Calculated properties

We ran DFT-HSE06 on Nb3 Ta1 Ti2(001) in P-1, No. 2 (d_slab = 13.8 Å) (remark: doubtful: it includes the strain energy of another functional's geometry) and found that its surface energy is 2.3 J m⁻². When Au1 La2 Ni2(110) in Cmmm, No. 65 (d_slab = 11.3 Å) is calculated with MACE-MPA-0 (machine-learned potential), the surface energy is 1.0 J m⁻². When Cu1 K1 Se1(11-20) in P6_3/mmc, No. 194 (d_slab = 6.2 Å) is calculated with DFT-HSE06, the surface energy is 0.3 J m⁻². We ran PET-OMAD-S (machine-learned potential) on the (10-10) surface of Y3CuAl3Si2 in P-62m (5.9 Å film) and found that its surface energy is 1.3 J m⁻². When Mo1 Ni4(101) in I4/m, No. 87 (d_slab = 8.9 Å) is calculated with AM05 (remark: doubtful: it includes the strain energy of another functional's geometry), the surface energy is 3.4 J m⁻². When Mo1 Ta3(100) in C2/m, No. 12 (d_slab = 13.8 Å) is calculated with DFT-HSE06 (remark: doubtful: it includes the strain energy of another functional's geometry), the surface energy is 2.8 J m⁻². We ran DFT-HSE06 on Nb2 O8 Ti1 W1(010) in Cmmm, No. 65 (d_slab = 10.3 Å) (remark: doubtful: it includes the strain energy of another functional's geometry) and found that its surface energy is 1.2 J m⁻². When Mo3 Ru5(11-20) in P-6m2, No. 187 (d_slab = 4.1 Å) is calculated with HISS (remark: doubtful: it includes the strain energy of another functional's geometry), the surface energy is 3.0 J m⁻².